Sr3Au2Al4 (space group C2/m); r2SCAN; average Bader volume per Sr atom: 21.1 Å3; average Bader volume per Au atom: 40.7 Å3; average Bader volume per Al atom: 22.6 Å3
Ti2Te3Se (space group Pm); r2SCAN+rVV10; average Bader volume per Ti atom: 10.6 Å3; average Bader volume per Te atom: 35.3 Å3; average Bader volume per Se atom: 30.2 Å3
SnNbF6 (space group C2/m); r2SCAN; average Bader volume per Sn atom: 20.8 Å3; average Bader volume per Nb atom: 10.7 Å3; average Bader volume per F atom: 17.3 Å3
Rb3AlCl6 (space group P2_1/c); r2SCAN+rVV10; average Bader volume per Rb atom: 28.2 Å3; average Bader volume per Al atom: 4.2 Å3; average Bader volume per Cl atom: 34.0 Å3
HfAu2Zn (space group Fm-3m); r2SCAN; average Bader volume per Hf atom: 13.0 Å3; average Bader volume per Au atom: 22.0 Å3; average Bader volume per Zn atom: 12.8 Å3
ScPSe2S2 (space group P-1); r2SCAN+rVV10; average Bader volume per Sc atom: 10.9 Å3; average Bader volume per P atom: 12.0 Å3; average Bader volume per Se atom: 30.3 Å3; average Bader volume per S atom: 27.8 Å3
CrAlSi (space group Fdd2); r2SCAN; average Bader volume per Cr atom: 13.5 Å3; average Bader volume per Al atom: 6.3 Å3; average Bader volume per Si atom: 18.3 Å3
LaEu3Si4 (space group Pmm2); r2SCAN; average Bader volume per La atom: 25.4 Å3; average Bader volume per Eu atom: 22.2 Å3; average Bader volume per Si atom: 27.4 Å3